DFT results

## non-crystalline InGaZnO4, O atom (of a hydroxyl; neighbours Ga at 1.95 Å (which has 4 O), Ga at 1.95 Å (5 O); H at 0.976 Å; 0.98 Å from the defect) at interstitial H (charge -1; as a hydroxyl; nearest metals Ga at 2.4 Å, Ga at 2.5 Å, Zn at 2.8 Å, Ga at 2.9 Å and Ga at 3.1 Å)
r2SCAN meta-GGA results
remark: not checked against measurements; a learned potential made the glass; metals trap two of the electrons, and in HSE06 such forms are almost never as stable as charge +1; without the cell's charged background, about 0.2 eV higher per unit of positive charge; with the core hole its sign may differ
initial-state O 1s core-level binding energy shift relative to the O average in the defect-free film: 1.37 eV
initial-state O 1s core-level binding energy shift relative to the same atom in the defect-free structure: 1.65 eV

## a-Si3N4 with 4.3 NH2/nm² and 4.3 NH/nm², reaction N-H* + Hf(NMe2)4 → N-Hf(NMe2)3* + HNMe2 (Hf(NMe2)4 = tetrakis(dimethylamido)hafnium) at a full inhibitor layer of methanesulfonic acid (bound by MeSO3H + NH2* → CH3SO3* + NH3; 3.4 per nm²), surface cell area 1.16 nm², p = 10 Pa
transition-state theory on ωB97M-V//r2SCAN+rVV10 results
remark: not checked against measurements; its edge-sharing tetrahedra may be unusually reactive; one patch of a glass that a learned potential made; the slab has a lower form; with estimated vibrations
Arrhenius activation energy referenced to the adsorbed state at 250 °C: 1.89 eV
decadic logarithm of the rate coefficient in s⁻¹ for reaction out of the adsorbed state at 250 °C: -5.1
log10 of the reactive sticking probability at 250 °C: -20.3

## thermal ALD of Al3Ta on Al-terminated Al3Ta(110) from TaF5, then Al(N(CH3)2)3, then H2, doses: 10 Pa for 2 s then 100 Pa for 10 s then 100 Pa for 10 s, with 5 s purges
a mean-field microkinetic model on r2SCAN+rVV10//rev-vdW-DF2 (worse than guessing on published processes) results
remark: this model missed its lab check; saturation is unsure, as dense layers rebuild the surface; no growth of Al3Ta, with solid TaC favoured; that may be false, as this functional puts deposition too far uphill
net Al deposition per ALD cycle at 100 °C: 0.00 atoms/nm²
net Ta deposition per ALD cycle at 100 °C: 0.00 atoms/nm²

## dissociative electron attachment to gas-phase CH2(SiH3)2 forming SiH3⁻ and CH2SiH3, parent molecule: 1,3-disilapropane
PBE0-D3(BJ)//ωB97X-D3(BJ) results
remark: not checked against measurements
thermochemical threshold at 0 K: 2.28 eV

## isolated neutral Ni–Ru atom pair, lowest-energy state found, with respect to the isolated atoms
scalar-relativistic MP2 results
remark: not checked against measurements; less sure, as one determinant describes the pair poorly; far from CCSD(T), as second order isn't enough
interaction energy at a separation of 1.3 Å: 20.58 eV

## parallel bilayer WSe2 on the sliding pathway with initial state AbA BcB and final state AbA CaC, -2% in-plane biaxial strain, sites labeled bottom to top, uppercase for anions and lowercase for cations
DFT-LDA results
remark: not checked against measurements
a (constrained to the lattice constant of an identically strained monolayer): 3.187 angstrom
change in the electrostatic potential jump, upper minus lower vacuum: 112.3 mV
switchable 2D sheet polarization (half the size of the change in dipole per area normal to the plane): 0.497 pC/m
potential energy barrier for sliding one layer over the other: 16.70 meV per unit cell
sliding barrier per area ΔE/A: 1.898 meV/Å^2
maximum interlayer shear stress: 527 MPa

## aqueous-phase H3O⁺-promoted hydrolysis of the Si–O linkage in Si(OCH2CH3)3-OCH2CH3, 1 M etchant, 3 more waters treated explicitly, associative channel
r2SCAN-D4/SMD//B3LYP-D4 results
remark: this method missed its lab check; the change with temperature is unreliable; probably too high, as the hydronium must stay beside the bond
log10 of the per-bond transition state theory rate in s⁻¹ at 80 °C in 1 M etchant: -0.8
log10 of the per-bond transition state theory rate in s⁻¹ at 160 °C in 1 M etchant: -0.1

## the gas-phase dissociation Sb(NH2)3 → Sb(NH2)2 + NH2
r2SCAN-D4//ωB97X-D3(BJ) results
remark: not checked against measurements
BDE(0 K): 2.74 eV

## AlF3* on Ru(0001)
rev-vdW-DF2 results
shortest adsorbate-to-substrate Al–Ru bond distance: 2.59 angstrom
shortest adsorbate-to-substrate F–Ru bond distance: 2.23 angstrom
longest Al-F bond length in the adsorbate: 1.75 angstrom

## InF3(01-12) slab, reaction In* + 3 F* + CH4(g) → In vacancy + InF2(CH3)(g) + HF(g) at a top In atom (originally bonded to 6 F), surface unit cell of 1.17 nm²
RPBE//r2SCAN+rVV10 results
remark: r2SCAN+rVV10 missed its lab check on which materials etch
overall energy of reaction per atom etched: 3.73 eV

## GaN(0001), with OH on three in four of the top Ga atoms and H2O on the rest, after replacing 1.0 OH per nm² by F, reaction OH(surface) + HF(g) → F(surface) + H2O(g), 1.05 nm² cell
r2SCAN+rVV10 results
remark: not checked against measurements; the polar slab has an unscreened field; the starting surface has a lower form
mean ΔE_rxn from zero up to this coverage: -0.37 eV

## hexagonal aluminum nitride (P6_3mc), lattice N atom given an initial recoil energy, wurtzite phase, primary knock-on atom with 4 Al nearest neighbors, 192-atom simulation cell, T = 0 K, initial velocity along [0.11 0.08 -0.19 -1], 10° from the vector to a nearest neighbor, aimed 0.3 Å wide of the Al atom 1.9 Å ahead, one 51.4 eV recoil event
r2SCAN molecular dynamics results
recoil atom kinetic energy after 2.54 fs: 40.42 eV
recoil atom kinetic energy after 3.41 fs: 27.12 eV
recoil atom kinetic energy after 5.44 fs: 5.20 eV
recoil atom kinetic energy after 8.32 fs: 11.68 eV
recoil atom kinetic energy after 12.07 fs: 10.90 eV
recoil atom kinetic energy after 17.76 fs: 6.62 eV

## a free-standing (001) film of 8 cation layers cut from polar orthorhombic (Pca21) HfO2, polar axis c, with 2 H2O taken up on each face and 1 × (H⁺ taken off on the positive face and H⁺ added on the negative face) per 26 Å² cell
HSE06 on r2SCAN+rVV10 geometries results
remark: this method missed its lab check; sensitive to the arrangement of H; the k-mesh can miss a band edge
ionization energy from the bulk VBM at the positive polar surface: 6.97 eV
ionisation energy from the bulk band edge (polarisation's negative face): 5.88 eV

## antifluorite diiridium phosphide, geometry optimized at the r²SCAN level
HSE06 hybrid DFT results
remark: the lattice has imaginary phonons at 295 K in one or more functionals
ballistic conductance per unit area across the (001) plane: 0.783 ×10¹⁵ S/m²
ballistic conductance per unit area across the (110) plane: 0.809 ×10¹⁵ S/m²
ballistic conductance per unit area across the (111) plane: 0.828 ×10¹⁵ S/m²

## gas-phase reaction CH3CH2CCH → CH3CHCCH + H
a collision-limit estimate on CCSD(T)//PBE0-D3(BJ) with Lindemann falloff results
remark: not checked against measurements
log10 of the upper limit to the rate constant in s⁻¹ at 300 °C in 100 Pa of N2: -16.6

## gaseous PCl2(NHMe), name: dichloro(methylamino)phosphine
r2SCAN-D4//ωB97X-D3(BJ) results
remark: not checked against measurements
IE_v: 9.49 eV
adiabatic ionization potential: 8.55 eV
EA (adiabatic, anion made up of loosely associated fragments): 1.14 eV
E(neutral) − E(anion) at the optimised anion geometry (weakly bound fragments): 3.36 eV

## amorphous SiOCN with 11% H (modelled as Si40O40N18C10H14), one CH4 molecule, at one cell's bottleneck, in a ring of 9 Si, 6 N and 3 O atoms, centred 1.74 Å from the nearest atom of the undisturbed glass, closest contact H to H 1.84 Å
r2SCAN on r2SCAN+rVV10 geometries results
remark: not checked against measurements; the glass is a bond-switching model
permeation energy barrier ΔE_perm (top of the easiest pathway through the glass, with the free gas as zero): 1.52 eV
ETS − E_min for diffusion (TS: highest point of the easiest path through the glass, min: lowest-energy site): 1.64 eV

## surface reaction Ta(NH)I3(a) → TaNI3(a) + H(a) on the N termination of ε-TaN(10-11)
harmonic transition-state theory on optB88-vdW//rev-vdW-DF2 results
remark: the same calculation in rev-vdW-DF2 missed its lab check on barriers; a reactant or product has no intact minimum; further bonds break past the saddle
log₁₀(k_−1/s⁻¹), reverse step, per site with θ = 1 for each reacting adsorbate, T = 300 °C: -12.1

## clean Cu(111) surface, reaction MeSO3H → CH3O3S* + H* (by C-H scission; MeSO3H = methanesulfonic acid), 0.88 nm² surface unit cell
RPBE//r2SCAN+rVV10 results
remark: not checked against measurements
energy change from isolated reactants to adsorbed products, surface annealed: 1.25 eV

## single Ti atom on freestanding graphene containing a 21.8° tilt grain boundary composed of 5-7 rings, at the energy maximum along the penetration reaction coordinate
r2SCAN+rVV10 results
distance from the sheet's mid-plane: 0.35 angstrom
net Bader charge of Ti: 1.67 e
μ_Ti (Hirshfeld): 0.00 Bohr magnetons
net spin moment: 0 Bohr magnetons
shortest Ti–C distance d_min: 1.82 angstrom
energy required to deform the sheet: 7.97 eV

## the aqueous cleavage of the Si-Cl bond of Si(OSiH3)(OH)2-Cl (a cluster model of SiO2 with leftover Cl) by water, 3 further explicit waters, in pure water, an alternative to the lowest path found, associative path
ωB97M-V/C-PCM//B3LYP-D4 results
remark: this method missed its lab check
activation free energy at 25 °C (largest rise from the reactants or any earlier minimum): 39.6 kJ mol⁻¹

## monoclinic gallium oxide, F_O-V_O complex, ground-state configuration in each charge state
HSE06 hybrid DFT results
remark: the pair may not be bound; not checked against measurements
formation enthalpy change ΔHf of the defect (q = +3, EF = E_VBM) at -1.5% hydrostatic volumetric strain: 72 meV
formation enthalpy change ΔHf of the defect (q = +3, EF = E_VBM) at +1.5% hydrostatic volumetric strain: -90 meV
change in defect formation energy at -2% biaxial strain in the (001) plane for charge state +3, with the Fermi level at the VBM: -105 meV
change in defect formation energy at +2% biaxial strain in the (001) plane for charge state +3, with the Fermi level at the VBM: 238 meV
ΔEf (q = +3, EF = E_VBM) at -1% strain under uniaxial stress along [100]: -62 meV
ΔEf (q = +3, EF = E_VBM) at +1% strain under uniaxial stress along [100]: 51 meV

## indium gallium oxide (amorphous, 1 In per 5 Ga), Ga atom (bonded to 4 O; 3.42 Å from the defect) at interstitial H (charge +1; as a hydroxyl; nearest metals In at 2.4 Å, Ga at 2.5 Å, In at 2.6 Å, Ga at 3.0 Å and Ga at 3.4 Å)
r2SCAN meta-GGA results
remark: such values missed their lab check; a learned potential made the glass
⁷¹Ga QCC (C_Q): 16.0 MHz
asymmetry parameter η of the electric field gradient tensor: 0.85

## 2nd TS for Al-O cleavage with HF2⁻(aq) as the etching species and the AlF2(H2O)-OAl(OH)2(H2O) cluster standing in for Al2O3, 3 further explicit waters, etchant at 1 mol/L, a path on which the metal first binds the new group; at this point: Al-F forms and H transfer
ωB97M-V/SMD//B3LYP-D4 results
Al(central)–O(leaving) Wiberg index: 0.37
charge of the central Al in Knizia's intrinsic atomic orbital scheme: 1.56 e
IAO charge on the leaving O: -0.89 e
Wiberg index of the developing Al···F bond: 0.09